We ran r2SCAN meta-GGA on a neutral vacancy on the Zr sublattice (4-fold site) in TiZr2N2 in C2/m (30-atom supercell) and found that its average outward breathing displacement of the defect's nearest neighbours is 0.075 Å and its largest displacement of a host atom is 0.126 Å. When a neutral Zn vacancy in TaFe4Zn in F-43m (24-atom cell) is calculated with r2SCAN meta-GGA, the average outward breathing displacement of the defect's nearest neighbours is -0.012 Å and the largest displacement of a host atom is 0.047 Å. When a neutral Nb-on-Ni antisite in Nb2PtNi in I4/mmm (36-atom cell) is calculated with r2SCAN meta-GGA, the average outward breathing displacement of the defect's nearest neighbours is 0.068 Å and the largest displacement of a host atom is 0.081 Å. We ran r²SCAN+D3(BJ) on a neutral vacancy on the Zr sublattice (site 4 of 4) in Zr4HfSe7Te3 in P3m1 (45-atom supercell) and found that its average outward breathing displacement of the defect's nearest neighbours is -0.096 Å and its largest displacement of a host atom is 0.236 Å. When a neutral vacancy on the Sb sublattice in BiIn2SbTe4 in P2/m (32-atom supercell) is calculated with r2SCAN meta-GGA, the average outward breathing displacement of the defect's nearest neighbours is 0.131 Å and the largest displacement of a host atom is 0.191 Å. We ran r2SCAN meta-GGA on a neutral Li antisite on the Ge site in CoLi2GeS4 in Pc (32-atom supercell) and found that its average outward breathing displacement of the defect's nearest neighbours is 0.156 Å and its largest displacement of a host atom is 0.253 Å. We ran r2SCAN meta-GGA on a neutral Po-on-Pb antisite in PbPo in Fm-3m (32-atom cell) and found that its average outward breathing displacement of the defect's nearest neighbours is 0.018 Å and its largest displacement of a host atom is 0.018 Å. We ran r2SCAN meta-GGA on a neutral Ga antisite on the Na site (12-fold site) in GaNa5Ge2 in P2_1/m (32-atom supercell) and found that its average outward breathing displacement of the defect's nearest neighbours is -0.152 Å and its largest displacement of a host atom is 0.452 Å. We ran r2SCAN meta-GGA on a neutral vacancy on the Pt sublattice in ZnPd3Pt3 in P6_3/m (28-atom supercell) and found that its average outward breathing displacement of the defect's nearest neighbours is -0.051 Å and its largest displacement of a host atom is 0.139 Å. We ran r2SCAN meta-GGA on a neutral vacancy on the Ge sublattice (5-fold site) in ZnAu4Sr2Ge3 in P-4m2 (30-atom supercell) and found that its average outward breathing displacement of the defect's nearest neighbours is -0.043 Å and its largest displacement of a host atom is 0.312 Å. We ran HSE06 hybrid DFT on a neutral vacancy on the Si sublattice in Rb2SiAs2 in Ibam (30-atom supercell) and found that its average outward breathing displacement of the defect's nearest neighbours is -0.323 Å and its largest displacement of a host atom is 0.495 Å. When a neutral vacancy on the C sublattice (next to 2 Hf and 4 Ti) in Ti3HfC2 in P-3m1 (36-atom supercell) is calculated with r2SCAN meta-GGA, the average outward breathing displacement of the defect's nearest neighbours is 0.056 Å and the largest displacement of a host atom is 0.108 Å. When a neutral Pt antisite on the Ni site (next to 4 Fe, 3 Mn, 4 Ni and 1 Pt) in Ni5Pt2Fe2Mn in C2/m (30-atom supercell) is calculated with r2SCAN meta-GGA, the average outward breathing displacement of the defect's nearest neighbours is 0.046 Å and the largest displacement of a host atom is 0.082 Å. When a neutral Se-on-Pb antisite (next to 6 Se) in Pb3Sn2SSe4 in I4/mmm (30-atom cell) is calculated with r2SCAN meta-GGA (remark: doubtful: the cell, or its vacuum, may be too small for this result), the average outward breathing displacement of the defect's nearest neighbours is -0.031 Å. When a neutral vacancy on the Ga sublattice (site 3 of 3) in Ga3InP3As in Pm (32-atom supercell) is calculated with r2SCAN meta-GGA, the average outward breathing displacement of the defect's nearest neighbours is -0.146 Å and the largest displacement of a host atom is 0.174 Å. When a neutral vacancy on the Ca sublattice in CaSiF6 in R-3 (32-atom supercell) is calculated with r2SCAN meta-GGA, the average outward breathing displacement of the defect's nearest neighbours is 0.082 Å and the largest displacement of a host atom is 0.116 Å. We ran HSE06 hybrid DFT on a neutral F vacancy in Li2CrO2F in P-3m1 (24-atom cell) (remark: not the ground state) and found that its average outward breathing displacement of the defect's nearest neighbours is 0.050 Å and its largest displacement of a host atom is 0.050 Å. When a neutral vacancy on the I sublattice in VMg2I6 in P-31m (27-atom supercell) is calculated with r²SCAN+D3(BJ), the average outward breathing displacement of the defect's nearest neighbours is 0.022 Å and the largest displacement of a host atom is 0.126 Å. We ran DFT (PBEsol) on a neutral Ir vacancy (site 1 of 3) in YIr3 in C2/m (36-atom cell) and found that its average outward breathing displacement of the defect's nearest neighbours is -0.060 Å and its largest displacement of a host atom is 0.175 Å. When a neutral vacancy on the Ta sublattice (site 2 of 3) in WTa3C3 in R3m (28-atom supercell) is calculated with r2SCAN meta-GGA, the average outward breathing displacement of the defect's nearest neighbours is 0.019 Å and the largest displacement of a host atom is 0.156 Å. When a neutral vacancy on the O sublattice (3-fold site) in HfKO3 in C2/m (40-atom supercell) is calculated with r2SCAN meta-GGA, the average outward breathing displacement of the defect's nearest neighbours is 0.011 Å and the largest displacement of a host atom is 0.046 Å. When a neutral Bi-on-S antisite (site 2 of 3) in Bi3AsS3 in P21/m (28-atom cell) is calculated with r2SCAN meta-GGA, the average outward breathing displacement of the defect's nearest neighbours is 0.018 Å and the largest displacement of a host atom is 0.173 Å. We ran r2SCAN meta-GGA on a neutral vacancy on the Ag sublattice in PtNiAgO4 in Imma (28-atom supercell) and found that its average outward breathing displacement of the defect's nearest neighbours is -0.007 Å and its largest displacement of a host atom is 0.045 Å. When a neutral vacancy on the Mg sublattice in Au2ScMg in Fm-3m (64-atom supercell) is calculated with r2SCAN meta-GGA, the average outward breathing displacement of the defect's nearest neighbours is 0.008 Å and the largest displacement of a host atom is 0.046 Å. We ran DFT (PBEsol) on a neutral S vacancy (site 4 of 4) in Pb7S4Se3 in P1 (28-atom cell) (remark: doubtful: the cell, or its vacuum, may be too small for this result) and found that its average outward breathing displacement of the defect's nearest neighbours is -0.012 Å. When a neutral vacancy on the Cu sublattice (site 1 of 5) in Cu10ZrSc in Pmmm (24-atom supercell) is calculated with r2SCAN meta-GGA, the average outward breathing displacement of the defect's nearest neighbours is -0.087 Å and the largest displacement of a host atom is 0.148 Å. We ran DFT (PBEsol) on a neutral Cr vacancy in CrPt4 in C2/m (30-atom cell) and found that its average outward breathing displacement of the defect's nearest neighbours is -0.011 Å and its largest displacement of a host atom is 0.027 Å. When a neutral vacancy on the Ir sublattice in IrNb2Si2 in C2/m (30-atom supercell) is calculated with r2SCAN meta-GGA, the average outward breathing displacement of the defect's nearest neighbours is -0.215 Å and the largest displacement of a host atom is 0.268 Å. We ran r2SCAN meta-GGA on a neutral vacancy on the Ba sublattice in SnBa3N in P6_3/mmc (30-atom supercell) and found that its average outward breathing displacement of the defect's nearest neighbours is 0.255 Å and its largest displacement of a host atom is 0.287 Å. When a neutral P vacancy in VPO4F in P-1 (28-atom cell) is calculated with r2SCAN meta-GGA, the average outward breathing displacement of the defect's nearest neighbours is 0.190 Å and the largest displacement of a host atom is 0.301 Å. When a neutral Ru antisite on the Mg site in RhRuZrMg in P4mm (32-atom supercell) is calculated with r2SCAN meta-GGA, the average outward breathing displacement of the defect's nearest neighbours is -0.029 Å and the largest displacement of a host atom is 0.086 Å. We ran r2SCAN meta-GGA on a neutral vacancy on the Zr sublattice in ZrHfO4 in I4_1/amd (24-atom supercell) and found that its average outward breathing displacement of the defect's nearest neighbours is 0.079 Å and its largest displacement of a host atom is 0.094 Å.